Calculated properties

WC gives the (100) surface of NiCu3 (space group I4/mmm) (8.9 Å film) (remark: doubtful: it includes the strain energy of another functional's geometry) a surface energy σ of 2.33 J m⁻². SevenNet-l3i5 (machine-learned potential) gives a neutral Te monovacancy (site 1 of 4) in monoclinic Hg6ZnSe3Te4 (space group Cm, monoclinic) (relative to the pure elements, supercell of 42 atoms) an E_form of 1.66 eV. DFT (r2SCAN) gives the (001) surface of SiGe (space group Pnnm) (7.9 Å film, hydrogen-capped) a surface formation energy with respect to the bulk and H2 molecules of 0.228 J m⁻². DFT (r2SCAN) predicts that Pb incorporated on the Sn sublattice in trigonal Ta6CoSn2 (space group P31m, trigonal) (1 out of 6) has a lattice parameter a of 7.373 angstrom, a unit-cell edge length c of 3.451 angstrom, an average nearest-neighbor distance at the 9-coordinate dopant site of 2.898 angstrom and a volume change per atom of 0.505 %. DFT (PBEsol) gives Bi incorporated on the Se sublattice in stannite-type Cu2ZnSnSe4 (1 out of 16) (remark: doubtful) a substitution energy E_sub of 1.57 eV. HSE03 predicts that the (010) orthorhombic Sc3Mn2PdGe3 surface (space group Amm2, orthorhombic) (film thickness 16.9 Å) (remark: not the ground state) has a calculated E_gap of 0.00 eV. TM gives Sr substituting for K in KNaC2 (space group Pnma) (1 in 8) (remark: doubtful: it includes the strain energy of another functional's geometry) a substitution energy E_sub of 0.57 eV. HSE12s gives Li incorporated on the In sublattice (4-fold site) in cubic Pt3In7 (space group Im-3m, cubic) (1 out of 28) a density of states N(E) averaged over approximately E_F ± 0.4 eV of 0.229 states/eV per atom. DFT (PBEsol) gives neutral O in an interstitial position in tetragonal Rh5PtNi2 (space group I4/mmm, tetragonal) (relative to the pure elements, supercell of 32 atoms) an E_form of 1.18 eV. r²SCAN+D3(BJ) predicts that the (10-10) hexagonal AuRhO2 surface (space group P63/mmc, hexagonal) (film thickness 10.6 Å) has an ionization potential of 4.96 eV. DFT (PBEsol) predicts that the (10-10) surface of Sr2LaAg6 (space group P6/mmm) (14.2 Å film) has an E_vac − E_F of 3.28 eV. rVV10 gives a 2D sheet of trigonal MnCr2O8 (space group P-3, trigonal) (1L) an electron affinity χ of 7.32 eV. r²SCAN+SOC gives the (010) orthorhombic BaAu2SnS4 surface (space group I222, orthorhombic) (film thickness 7.7 Å) (remark: doubtful: it includes the strain energy of another functional's geometry) a surface energy σ of 0.14 J m⁻². DFT (r2SCAN) predicts that Pt incorporated on the Ga sublattice in zinc-blende GaN (space group F-43m, cubic) (1 out of 27) (remark: doubtful) has a largest local spin magnetic moment μ_spin of 1.133 Bohr magnetons. r²SCAN+SOC gives a neutral Pd monovacancy (next to 3 Mg, 6 Pd, 4 Sc and 1 Sn) in rhombohedral MgSc2Pd4Sn (space group R-3m, rhombohedral) (32-atom supercell) a density of states N(E) averaged over approximately E_F ± 0.4 eV of 0.448 states/eV per atom. PBE0 gives neutral antisite Te on the S sublattice (site 1 of 2) in rhombohedral Sn4S6SeTe (space group R3m, rhombohedral) (24-atom supercell) a calculated maximum gap around the Fermi energy of 1.068 eV and a calculated energy of the lowest unoccupied state relative to the highest occupied state of 1.068 eV.